DFT results

Ga4InAlN6 (space group No. 35); r2SCAN meta-GGA (remark: doubtful: it includes the strain energy of another functional's geometry); excess enthalpy over a mechanical mixture of Fmm2 AlGa2N3 and Fmm2 InGa2N3 17.87 meV atom⁻¹